Calculated properties

Q: What does HSE give for an Al_Ni center in Nb2NiPt (P4/mmm) (substituted fraction x = 1/8)?
A: The ΔE_sub is -0.7 eV.

Q: What does rev-vdW-DF2 give for an Au_Pt center (next to 1 Al, 7 Pt and 4 Zn) in AlPt5Zn2 (Pbam) (substituted fraction x = 1/20) (remark: doubtful: it includes the strain energy of another functional's geometry)?
A: The ΔE_sub is 0.3 eV.